Simulation summary

We ran rev-vdW-DF2 on Mo substituting for W (site 2 of 2) in NbW2ReS8 (Pmm2) (1 in 4) and found that its density of states within about 0.4 eV of the Fermi energy is 0.366 states/eV per atom.
When CoPtSi4 (P4/mmm, #123) is calculated with MACE-MPA-0 (machine-learned potential), the ΔHf is -0.44 eV atom⁻¹.
When a (11-20) slab of θ-NTa (film 5.9 angstroms in thickness) is calculated with PBE, the density of states within about 0.2 eV of the Fermi energy is 0.575 states/eV per atom.
When the (110) surface of CoGe (Pm-3m) (8.2 Å film) is calculated with AM05, the WF is 4.46 eV.
When CaNSr (P2/m, #10) is calculated with r²SCAN, the shortest interatomic distance d_min is 2.419 angstrom.
When a (11-20) slab of N2SiZn (R3m, #160) (film 9.2 angstroms in thickness) is calculated with PBE, the surface energy σ is 0.92 J m⁻².
We ran PBEsol on the (110) surface of WMoGeSi3 (P4mm) (9.1 Å film) and found that its WF is 4.40 eV.
We ran r²SCAN on O4ScTa (I-4m2, #119) and found that its me* is 0.51 m_e.
When BPTa2 (R-3m, #166) is calculated with PBEsol, the lowest optical-branch frequency at the BZ center (negative for an imaginary mode) is 131.6 cm^-1.
When the (001) surface of Al2SiO5 (Cmcm) (13.6 Å film) is calculated with HSE06@PBE, the ionisation energy is 9.20 eV.
When a sheet of MoSSe (P63mc) (1 layer) is calculated with MACE-MPA-0+D3(BJ) (machine-learned potential), the cleavage energy is 0.53 J m⁻².
When HfO4Sn (Cmmm, #65) is calculated with PBEsol, the atomic volume is 12.3 Å^3/atom.
When a (110) slab of LuP2Sc (P4/mmm, #123) (film 5.4 angstroms in thickness) is calculated with AM05 (remark: doubtful: it includes the strain energy of another functional's geometry), the surface energy σ is 0.89 J m⁻².
When the (11-20) surface of Pb2SnS2Se (P3m1) (8.5 Å film) is calculated with HSE06@PBE, the ionisation energy is 4.81 eV.
When CoMnTiV (P4mm, #99) is calculated with PBEsol, the magnetization M is 0.20 μB per atom.
We ran PBE on a (100) slab of MoSi4W (C2/m, #12) (film 12.2 angstroms in thickness) and found that its mean nearest-neighbour (NN) spacing is 2.577 angstrom, its film thickness t from the outermost nuclear positions is 10.28 angstrom and its shortest interatomic distance d_min is 2.523 angstrom.